Lu3Co2Zn (P4/mmm) by PBEsol+DMFT → computed band gap 0.00 eV